Simulation summary

At the HSE06 hybrid DFT level, an oxygen divacancy (VO–VO) in C-type yttrium sesquioxide (charge +1, spin 1/2, about C2 symmetry, nucleus: Y with 5 O at 2.18 to 2.30 Å, 3.62 Å from the atom with the most spin, mean of 2 alike) (remark: hardly checked against measurements for such a metal; the orbital term is left out, and may be large; the isotropic part lacks core polarization) shows a principal ⁸⁹Y hyperfine value (smallest in size) of -22.1 MHz, a principal ⁸⁹Y hyperfine value (middle in size) of -22.6 MHz and a principal ⁸⁹Y hyperfine value (largest in size) of -36.1 MHz.